Calculated properties

With hybrid DFT (HSE06), we obtain for a P-on-O substitution (PO) in m-hafnium oxide (oxygen site having 3 hafnium neighbours, mean distance 2.08 Å, excess of spin-up over spin-down worth 1 μB at charge 0 and 0 μB at charge -1) (remark: one charge is never the lowest (negative U); such barriers missed their lab check, and real ones can be far lower) a classical barrier for electron capture at charge state 0 (configuration-coordinate diagram) of 0.57 eV and an activation barrier for capture of an electron at charge 0, Marcus model of 0.59 eV.